Calculated properties

compound, space group, system, method, "r_min(Ba–N), charge state q = +1 [Å]", "distance of the Ba atom from the lattice site, charge +1 [Å]", "r_min(Ba–N), charge state q = 0 [Å]", "distance of the Ba atom from the lattice site, charge 0 [Å]", "r_min(Ba–N), charge state q = -1 [Å]", "distance of the Ba atom from the lattice site, charge -1 [Å]"
YAl3N4, #8, "substitutional Ba on the Y site, atomically ordered alloy", DD-RSH-CAM, 2.31, 0.30, 2.32, 0.26, 2.35, 0.11